First-principles data

Formula  Symmetry  Case  Functional  E_f [eV]
K2Ca2SbBi  P4mm  neutral antimony-on-bismuth antisite defect, 24-atom cell, chemical potentials of the pure elements  DFT-r2SCAN  -0.3
CdHg4As2I4  P21  neutral As vacancy (site 1 of 2), 44-atom cell, from the pure elements  PET-MAD-S 1.6+D3(BJ) (machine-learned potential)  1.4